{"compound": "monoclinic Ca2Ag2CuNi7 intermetallic", "space_group": "No. 6", "method": "HSE", "mean density of states in a window of roughly ±0.4 eV centred on EF [states/eV per atom]": 0.593}
{"compound": "Mo4IrCoSi2", "space_group": "P-4m2", "method": "PET-OMat-S (machine-learned potential)", "mean atomic volume [A^3/atom]": 14.1}
{"compound": "rhombohedral potassium ruthenium oxide KRuO3", "space_group": "No. 148", "method": "OFR2", "remark": "doubtful: the average over energy may be far from the value at the Fermi level itself, and can even change the other way", "mean density of states in a window of roughly ±0.2 eV centred on EF [states/eV per atom]": 0.493}
{"compound": "rhombohedral barium zirconium nitride BaZrN2", "space_group": "No. 166", "method": "r²SCAN+SOC", "E_form [eV/atom]": -1.35}
{"compound": "monoclinic C34H16", "space_group": "No. 14", "system": "-2.25% (001) biaxial strain", "method": "HSE06+D3", "d_max from C to its first coordination shell [Å]": 1.457}
{"compound": "Lu6In2O", "space_group": "Fm-3m", "method": "MACE-MPA-0 (machine-learned potential)", "mean atomic volume [A^3/atom]": 23.6}
{"compound": "Ti6NiBi2", "space_group": "P-62m", "method": "GGA-PBEsol", "E_form [eV/atom]": -0.26}
{"compound": "Pd3Au2AgIn2", "space_group": "R3m", "method": "AM05", "remark": "doubtful: it includes the strain energy of another functional's geometry", "E_form [eV/atom]": -0.33}
{"compound": "triclinic C4H6Cl10Ge4", "space_group": "No. 2", "method": "r²SCAN+D3(BJ)", "E_form [eV/atom]": -0.65}
{"compound": "monoclinic SnGe5SeTe5", "space_group": "No. 8", "system": "under uniaxial strain of +1.5% in the [001] direction", "method": "HSE", "calculated smallest valence-to-conduction band gap at the same k-point [eV]": 0.934}
{"compound": "rhombohedral In7P2As3Sb2", "space_group": "No. 160", "system": "under uniaxial strain of +1% in the [0001] direction", "method": "GGA-PBEsol", "elastic strain energy [meV/atom]": 0.749, "σ (uniaxial, tension positive) [GPa]": 0.838}
{"compound": "TiPt2Se6", "space_group": "C2/m", "system": "on the lattice of ZrPt2Se6", "method": "HSE", "calculated smallest valence-to-conduction band gap at the same k-point [eV]": 0.899}
{"compound": "orthorhombic LaYbSe2S", "space_group": "No. 36", "system": "under uniaxial strain of +0.75% in the [010] direction", "method": "GGA-PBEsol", "electron band mass [m_0]": 0.54}
{"compound": "orthorhombic Cu2CdSiTe4", "space_group": "No. 40", "method": "HSE", "mean atomic volume [A^3/atom]": 28.4}
{"compound": "orthorhombic TiSn2 intermetallic", "space_group": "No. 70", "method": "HSE", "mean density of states in a window of roughly ±0.4 eV centred on EF [states/eV per atom]": 0.472}
{"compound": "A15 Nb3Si", "space_group": "No. 223", "system": "+2.4% (111) biaxial strain", "method": "GGA-PBEsol", "mean density of states in a window of roughly ±0.2 eV centred on EF [states/eV per atom]": 1.291, "elastic strain energy [meV/atom]": 15.26, "average in-plane normal stress (+ tensile, − compressive) [GPa]": 6.118}